With PET-OMAD-S (machine-learned potential), we obtain for In substituting for Sn in Mg2ScSn in P4/mmm (1 in 8) an energy of substitution of 0.46 eV.

With HSE06 hybrid DFT, we obtain for a substitutional Hg impurity at the Zn site (Hg_{Zn}) in ordered SrMg0.8Zn0.2 in P4/mmm (substituted fraction x = 1/4) (remark: doubtful: it includes the strain energy of another functional's geometry) an energy of substitution of -0.84 eV.

Calculations on BiSO3F in P21/m with r2SCAN meta-GGA yield an atomic volume of 17.4 Å³/atom.

Calculations on the (101) Y5PtZn4 surface in P4/mmm (13.8 Å thick film) with DFT-LDA yield a density of states N(E) averaged over approximately EF ± 0.2 eV of 1.030 states/eV per atom.

With HSE12, we obtain for Mg6NiO8 in Fm-3m an effective mass of electrons of 0.90 m₀.

With DFT (PBEsol), we obtain for K2TlBr3 in Immm a static relative permittivity of 9.5.

Calculations on TaNbSi in Fmmm with DFT (PBEsol) yield a formation energy per atom of -0.62 eV atom⁻¹.

Calculations on Y3Cu2Au in P4/mmm with PET-MAD-S 1.6 (machine-learned potential) yield a K0 of 74 GPa.